Within r2SCAN, the (11-20) face of aluminum oxide (Al2O3) (No. 160) (10.6 Å film) is found to have an ionization potential of 7.02 eV.
The Va_Ti (q = 0) defect in strontium titanium manganese oxide (Sr2TiMnO6) (No. 87) (40-atom cell, from the pure elements) was studied in LDA, where its ΔE_f equals 12.15 eV.
A freestanding sheet of niobium sulfide (NbS2) (No. 194) (5 layers) was studied in PBE+D3(BJ), where its work function φ equals 6.14 eV.
The (0001) surface of Ni2In3 (P-3m1) (15.8 Å film) was studied in PW91, where its DOS near E_F (about ±0.2 eV) equals 0.365 states/eV per atom.
A sheet of GaSe was studied in HSE06, where its calculated maximum bandgap in the neighbourhood of the Fermi energy equals 2.681 eV and its calculated highest occupied to lowest unoccupied eigenvalue gap equals 2.681 eV.
A freestanding sheet of indium gallium sulfide (InGaS2) (No. 164) (3 layers) was studied in r2SCAN+D3(BJ) (remark: doubtful), where its ionization potential equals 6.03 eV.
Within SCAN, strontium zirconium lead oxide (Sr2ZrPbO6) (No. 127) is found to have a conduction-band effective mass of 0.33 m0.
A freestanding sheet of BiSnSbTe4 (No. 160) (2 layers) was studied in HSEsol (remark: doubtful), where its conduction band minimum below the vacuum level equals 4.49 eV.